crystal; space group; system; functional; remark; result
amorphous phase of In-Ga-Zn-O with 1:3:6 cation stoichiometry; -; O atom (neighbours Zn at 1.87 Å (which has 4 O), Zn at 1.91 Å (4 O), Zn at 1.92 Å (4 O)), defect-free quenched configuration #7, spectral broadening 1 eV, measured ZnO peak used as the energy calibration standard; LAK with a full core hole on r2SCAN geometries; "such values missed their lab check; a learned potential made the glass"; "O K-edge XANES peak energy (peak 5 of 6) 543.5 eV; O K-edge XANES peak energy (peak 6 of 6) 545.5 eV"
uncovered (111) face of iridium; -; band of the symmetric Si-C stretch of CH3 bonded to Si (one mode per cell) at the reacting site after the step SiHMe3 → SiMe3* + H*, 1.0 nm² surface cell; rev-vdW-DF2; "such values missed their lab check in r2SCAN+rVV10; the product may have lower forms"; harmonic frequency ω 599 cm⁻¹
NiAl; Pm3̄m; random substitution of aluminum by tantalum, defect site fraction 2.8/100 overall, 6% on Al sites, FM initial guess, static ions, mean over x, y and z; LDA + Kubo-Greenwood on PBEsol geometries; -; "spin-up residual resistivity (spin parallel to the initial moments) 63 uOhm cm; single-spin-channel residual resistivity ρ0 (spin antiparallel to the initial magnetisation) 63 uOhm cm"
gaseous Mo(vtms)(CO)5; -; name: pentacarbonyl(vinyltrimethylsilane)molybdenum; G0W0@ωB97X-D3(BJ)//ωB97X-D3(BJ); not checked against measurements; "binding energy of occupied level 19, counted from the highest, with levels of like energy grouped 18.5 eV; binding energy of occupied level 20, counted from the highest, with levels of like energy grouped 19.0 eV; binding energy of occupied level 21, counted from the highest, with levels of like energy grouped 19.4 eV; binding energy of occupied level 22, counted from the highest, with levels of like energy grouped 22.2 eV; binding energy of occupied level 23, counted from the highest, with levels of like energy grouped 23.1 eV; binding energy of occupied level 24, counted from the highest, with levels of like energy grouped 24.3 eV"
monoclinic HfO₂; -; calcium atom occupying a hafnium lattice site paired with a nitrogen atom occupying an oxygen lattice site, charge 0, spin 1/2, on the O site with 3 Hf at a mean 2.08 Å, about C1 symmetry, nucleus: Ca with 6 O at 2.18 to 2.38 Å and 1 N at 2.43 Å, part of the defect, 2.43 Å from the atom with the most spin; PBEsol on HSE06 geometries; the isotropic part lacks core polarization; "isotropic ⁴³Ca hyperfine coupling a -0.92 MHz; anisotropic ⁴³Ca hyperfine constant b (A∥ = a + 2b) -1.61 MHz"
alpha-quartz SiO₂; P3₂21; hafnium atom occupying a silicon lattice site paired with a zirconium atom occupying a silicon lattice site, ground-state configuration in each charge state; DD-r2SCAN; "the pair may not be bound; depends on the cell's size; not checked against measurements"; "pressure coefficient of ε(+1/0) − EV 135 meV/GPa; pressure coefficient of EC − ε(+1/0) -6 meV/GPa"
gas-phase dissociative ionization e⁻ + La(NH2)(OEt)2 → La(OEt)2⁺ + NH2 + 2 e⁻; -; -; r2SCAN-D4//ωB97X-D3(BJ); not checked against measurements; thermochemical reaction threshold ΔE(0 K) 8.36 eV
amorphous In-Zn oxide (In:Zn = 1:5); -; nearest metal to an H on metal at an O vacancy holding one H (charge +1); r2SCAN ΔSCF; "not checked against measurements; a learned potential made the glass; without the cell's charged background, about 0.2 eV higher per unit of positive charge; some sites include a lasting rearrangement of the glass"; "mean Zn 2p core-level binding-energy shift over 18 Zn sites (relative to the Zn mean in the defect-free film) 0.30 eV; min. ΔBE(Zn 2p) (18 Zn sites, vs. mean Zn BE of the defect-free film) -0.05 eV; highest Zn 2p core-level shift among 18 Zn sites, relative to the mean Zn 2p binding energy of the defect-free film 0.67 eV"
reaction of CoH(PF₃)₄(g) with 2 O₂(g) to give Co(s), 4 POF₃(g) and 1/2 H₂(g); -; -; ωB97M(2) with measured sublimation enthalpies; the same calculation in ωB97M-V missed its lab check; ΔH_rxn(298 K) -7.76 eV
monoclinic ZrO2; P21/c; W on Zr's site, charge +1, spin 1/2, about C1 symmetry, nucleus: O with 1 W at 2.02 Å and 2 Zr at 2.10 Å, 2.02 Å from the atom with the most spin; HSE; -; "¹⁷O A_iso 1.37 MHz; ¹⁷O dipolar hyperfine coupling T (A∥ = a_iso + 2T) -3.44 MHz; ¹⁷O quadrupole coupling constant -2.54 MHz; nuclear quadrupole coupling asymmetry η 0.64; atomic spin population (Voronoi partitioning) 0.022 electrons; integrated p spin density inside the atomic PAW sphere 0.002 electrons"
bare rutile-type TiO₂(110); -; recoil ejection of O from the surface, θ = 50° from the outward normal, φ random over open azimuths, highest atom O with 2 O-Ti surface bonds, 1.15 nm² cell, T = 0 K; HSE06 on r2SCAN geometries; not checked against measurements; energy required to fully detach neutral O without re-optimisation of any atomic positions 8.02 eV
SiH3N(CH3)2 adsorbed on Si-terminated MnP-type RhSi(011) (axes b < a < c) precovered with 3.8 N(CH3)2 per nm²; -; supercell area of 1.58 nm²; optB88-vdW//rev-vdW-DF2; "the same calculation in rev-vdW-DF2 missed its lab check on clean surfaces; an adsorbed state may be short-lived; it may split as it lands; it binds differently on the clean surface"; ΔΔE_ads vs. clean surface (positive = weaker binding) 1.19 eV